Calculated properties

[HSE06] In4AlPN4 [Imm2] (remark: doubtful: it includes the strain energy of another functional's geometry): energy of mixing from In4AlP5 and In4AlN5 in the Imm2 structure = 102.9 meV/atom